Simulation summary

PW6B95-D3(BJ)//ωB97X-D3(BJ) gives gaseous Rh(CH3O)2F4 (remark: the doublet is spin-contaminated, so the true gap may be twice this) an energy of the doublet relative to the quartet of 6.6 kJ/mol.

PBE0-D3(BJ)//ωB97X-D3(BJ) predicts that gaseous Ir(NH2)2F4 (remark: the doublet is spin-contaminated, so the true gap may be twice this; strong spin-orbit coupling is left out) has an energy of the doublet relative to the quartet of 28.6 kJ/mol.